r²SCAN predicts that Na3CeCr2Se6 in C2/m has a minimum Cr–Se interatomic distance of 2.61 Å, a minimum Na–Se interatomic distance of 2.84 Å and a minimum Ce–Se interatomic distance of 2.92 Å.
r²SCAN predicts that orthorhombic silica (SiO$_2$) in Imma has a minimum Si–O interatomic distance of 1.59 Å.
r²SCAN predicts that hexagonal LaIn$_2$ in P6/mmm has a closest In–In contact distance of 2.88 Å and a minimum La–In interatomic distance of 3.49 Å.
r²SCAN gives tetragonal YbPd$_2$As$_2$ in I4/mmm a closest As–As contact distance of 2.43 Å, a minimum Pd–As interatomic distance of 2.52 Å and a minimum Yb–As interatomic distance of 3.24 Å.
r²SCAN+rVV10 gives K4OIBr in I4mm a minimum K–O interatomic distance of 2.53 Å, a minimum K–I interatomic distance of 3.43 Å and a minimum K–Br interatomic distance of 3.44 Å.
r²SCAN predicts that orthorhombic MnCo in Pmm2 has a closest Co–Co contact distance of 2.34 Å, a minimum Mn–Co interatomic distance of 2.49 Å and a closest Mn–Mn contact distance of 2.50 Å.
r²SCAN predicts that tetragonal Pd$_8$In$_2$Te in P4/mmm has a minimum Pd–Te interatomic distance of 2.67 Å, a minimum Pd–In interatomic distance of 2.80 Å and a closest Pd–Pd contact distance of 2.82 Å.
r²SCAN predicts that CoMn2Se4 in C2/m has a minimum Co–Se interatomic distance of 2.46 Å and a minimum Mn–Se interatomic distance of 2.54 Å.
r²SCAN gives CaBeB14 in Imma a closest B–B contact distance of 1.75 Å, a minimum Be–B interatomic distance of 1.98 Å and a minimum Ca–B interatomic distance of 2.48 Å.
r²SCAN+rVV10 gives triclinic C$_{14}$H$_{14}$N$_2$O$_4$ in P$\bar{1}$ a minimum H–O interatomic distance of 1.05 Å, a minimum C–H interatomic distance of 1.08 Å, a minimum C–O interatomic distance of 1.22 Å, a minimum C–N interatomic distance of 1.33 Å and a closest C–C contact distance of 1.38 Å.
r²SCAN predicts that monoclinic Ca$_2$InTaO$_6$ in C2/m has a minimum Ta–O interatomic distance of 1.98 Å, a minimum In–O interatomic distance of 2.13 Å and a minimum Ca–O interatomic distance of 2.31 Å.
r²SCAN predicts that rhombohedral BaPtCuZn in R3m has a minimum Pt–Zn interatomic distance of 2.55 Å, a minimum Cu–Zn interatomic distance of 2.57 Å and a minimum Ba–Cu interatomic distance of 3.07 Å.
r²SCAN predicts that FeTi6S12 in C2/m has a minimum Ti–S interatomic distance of 2.40 Å and a minimum Fe–S interatomic distance of 2.46 Å.
r²SCAN predicts that orthorhombic Ba$_2$IrPdIn$_4$ in Amm2 has a minimum Ir–In interatomic distance of 2.78 Å, a minimum Pd–In interatomic distance of 2.81 Å, a minimum Ba–Ir interatomic distance of 3.12 Å and a minimum Ba–Pd interatomic distance of 3.15 Å.
r²SCAN gives orthorhombic Hf$_4$PtZn$_3$ in Pmm2 a closest Zn–Zn contact distance of 2.58 Å, a minimum Pt–Zn interatomic distance of 2.65 Å, a minimum Hf–Pt interatomic distance of 2.75 Å and a minimum Hf–Zn interatomic distance of 2.76 Å.
r²SCAN+rVV10 gives monoclinic Y$_3$BiSe$_6$ in P2$_1$/m a minimum Y–Se interatomic distance of 2.79 Å and a minimum Bi–Se interatomic distance of 2.88 Å.
r²SCAN gives orthorhombic MgPd$_5$ in Cmmm a minimum Mg–Pd interatomic distance of 2.76 Å and a closest Pd–Pd contact distance of 2.76 Å.
r²SCAN+rVV10 predicts that triclinic C$_{15}$H$_9$NO$_6$ in P$\bar{1}$ has a minimum H–O interatomic distance of 0.99 Å, a minimum C–H interatomic distance of 1.08 Å, a minimum O–N interatomic distance of 1.22 Å, a minimum C–O interatomic distance of 1.24 Å and a closest C–C contact distance of 1.35 Å.
r²SCAN predicts that orthorhombic LaAu$_4$Si$_2$ in Cmmm has a closest Si–Si contact distance of 2.42 Å, a minimum Au–Si interatomic distance of 2.50 Å and a minimum La–Au interatomic distance of 3.26 Å.
r²SCAN predicts that tetragonal Sc$_2$IrSi$_2$ in P4/mbm has a closest Si–Si contact distance of 2.39 Å, a minimum Ir–Si interatomic distance of 2.45 Å and a minimum Sc–Si interatomic distance of 2.70 Å.
r²SCAN gives LiPbAuS2 in P2/c a minimum Au–S interatomic distance of 2.30 Å, a minimum Li–S interatomic distance of 2.63 Å and a minimum Pb–S interatomic distance of 2.91 Å.
r²SCAN+rVV10 predicts that monoclinic C$_{14}$H$_{11}$Br$_2$N in P2$_1$ has a minimum C–H interatomic distance of 1.08 Å, a closest C–C contact distance of 1.38 Å, a minimum C–N interatomic distance of 1.38 Å and a minimum C–Br interatomic distance of 1.90 Å.
r²SCAN predicts that trigonal SrLaIn in P3m1 has a minimum La–In interatomic distance of 3.27 Å, a minimum Sr–In interatomic distance of 3.28 Å and a closest Sr–Sr contact distance of 3.77 Å.
r²SCAN+rVV10 predicts that rhombohedral Hf$_3$VTe$_8$ in R$\bar{3}$m has a minimum V–Te interatomic distance of 2.79 Å and a minimum Hf–Te interatomic distance of 2.86 Å.